GeSiO4 (space group Cmmm), -3% biaxial strain in the (001) plane, other dimensions held by rigid-ion Morse (force field) -> ΔE vs. the undeformed cell 35.43 meV/atom, direction-averaged in-plane stress σ$_{ip}$ (positive for tension) -23.29 GPa
trigonal SrSn$_{2}$Ge$_{2}$ (space group P-3m1, No. 164) by WC -> DOS near E$_{F}$ (about ±0.2 eV) 0.260 states/eV per atom
Nb2GaSb3 (space group P-4m2) by PBEsol (remark: without LO-TO splitting) -> top zone-centre optical mode 244 cm⁻¹
trigonal LaCu$_{2}$InO$_{4}$ (space group P-3m1, No. 164), (0001) biaxial strain, ε$_{∥}$ = +3%, ε$_{⊥}$ = 0 by r2SCAN (remark: without LO-TO splitting) -> top zone-centre optical mode 671 cm⁻¹
Hf2N2Se (space group P63/mmc) by LDA -> elastic stiffness constant C$_{33}$ 285.5 GPa, elastic stiffness constant C$_{44}$ 91.87 GPa, Poisson's ratio (Hill) 0.303, longitudinal wave speed c$_{L}$ in a polycrystal 5.213 km/s, isotropic aggregate V$_{S}$ 2.770 km/s, Debye temperature (elastic) 379.7 K
rhombohedral Al$_{3}$PO$_{7}$ (space group R3m, No. 160) by AM05 -> hole conductivity effective mass (directional harmonic mean) 2.810 m0
monoclinic As$_{2}$SO$_{6}$ (space group C2/c, No. 15) by r2SCAN (remark: doubtful) -> hole conductivity effective mass (directional harmonic mean) 2.704 m0
rhombohedral ThOHF (space group R-3m, No. 166) by r2SCAN+D3(BJ) (remark: without LO-TO splitting) -> top zone-centre optical mode 1431 cm⁻¹